We ran r2SCAN+rVV10 on 4-layer MoSe2 with AbA BcB AbA BcB stacking (site order bottom to top, uppercase = anion, symmetric double-gate doping, Tel = 300 K, fixed ions) (remark: not checked against measurements) and found that its carrier fraction in layer 3 (counted from the bottom) at 1×10¹³ cm⁻² hole doping is 0.35, its carrier fraction in layer 4 (counted from the bottom) at 1×10¹³ cm⁻² hole doping is 0.12, its carrier fraction in layer 1 (counted from the bottom) at 0.3×10¹³ cm⁻² hole doping is 0.11, its carrier fraction in layer 2 (counted from the bottom) at 0.3×10¹³ cm⁻² hole doping is 0.43, its carrier fraction in layer 3 (counted from the bottom) at 0.3×10¹³ cm⁻² hole doping is 0.36 and its carrier fraction in layer 4 (counted from the bottom) at 0.3×10¹³ cm⁻² hole doping is 0.10.